First-principles data

Q: What does RPBE give for Cu at the coincidence boundary between W (001) and TiN (001) (0.80 nm² of interface per solute atom, surface cell ratio 8:9, relative rotation 45°, residual TiN strain -0.2% / -0.2%) (remark: the same calculation in r2SCAN missed its lab check; an idealized interface, with no sites tried inside the TiN)?
A: The Rice-Wang strengthening energy per solute atom (positive = strengthening, negative = embrittling), solute remaining on the W surface is -0.31 eV.

Q: What does optB88-vdW on rev-vdW-DF2 geometries give for an ordered monolayer of the amine C4H11N (R-NH2 → RNH2*, R = butyl) on bare CoSi2(111), ending in a Si-Co-Si trilayer (surface density 4.1 molecules per nm², 2 in each cell) (remark: not checked against measurements; not every molecule is bonded to the surface)?
A: The per-molecule reaction energy ΔEr (from the uncoated surface and gaseous reactant, ΔEr < 0 favorable) is -1.12 eV.